Calculated properties

| crystal | space group | theory | result |
|---|---|---|---|
| NaCaAlSi2O7 | P21 | r2SCAN meta-GGA | net spin moment 0.00 μB per atom |
| Sr3Cu4Ge4 (017) | Immm | r²SCAN+rVV10 | electron work function 3.50 eV |